Computed values

Crystal & System & Theory & Remark & Zinc-67 quadrupolar coupling C_Q [MHz] \\
\hline
amorphous GaZnO_x (Ga/Zn = 1/5) & Zn atom (bonded to 4 O; 3.93 Å from the defect) at interstitial H (charge -1; as a hydroxyl; nearest metals Zn at 2.5 Å, Zn at 2.5 Å, Zn at 2.6 Å, Zn at 2.6 Å and Zn at 3.1 Å) & HSE06 on r²SCAN geometries & such values missed their lab check; a learned potential made the glass; metals trap two of the electrons, and in HSE06 such forms are almost never as stable as charge +1; includes a lasting rearrangement of the glass & -18.9 \\